Computed values

When MoV3Nb2 [R-3m] is calculated with DFT (LDA) (remark: doubtful: the average over energy may be far from the value at the Fermi level itself, and can even change the other way), the density of states within about 0.2 eV of the Fermi energy is 0.875 states/eV per atom. We ran DFT-r2SCAN on AgNa2AsS4 [I-4] and found that its average volume per atom is 23.1 Å3/atom. When FeHf3 [P4/mmm] is calculated with DFT (LDA), the net magnetic moment μ is 0.04 μB per atom. We ran DFT-r2SCAN on lead cobalt tungstate [Fm-3m] and found that its density of states within about 0.2 eV of the Fermi energy is 0.472 states/eV per atom, its spin polarization near the Fermi level is -100 % and its highest spin magnetic moment among all atomic sites is 2.714 μB. We ran PBEsol+D3 on AlGa2P3 [Cm] (under an applied pressure of 3 GPa) and found that its average volume per atom is 19.7 Å3/atom. When Ga4SeS3 [Pm] is calculated with GW (G₀W₀@r²SCAN), the calculated band-gap energy is 2.69 eV. We ran DFT (LDA) on Ca4Mg2As2BiSb [Cm] ([001] axis strained uniaxially by +0.5%) and found that its calculated Eg^dir is 0.952 eV. When C15H26O3S [P1] (at 0.5 GPa) is calculated with MGGAC, the directional harmonic mean hole mass ⟨1/mh*⟩⁻¹ is 4.341 m_0.